Calculated properties

DD-RSH-CAM with spin-orbit coupling predicts that zinc hafnium titanium nitride (Zn2HfTiN4) (Pmn21, #31) has a calculated energy by which the lowest direct gap exceeds the band gap with the DD-RSH-CAM functional of 0.15 eV.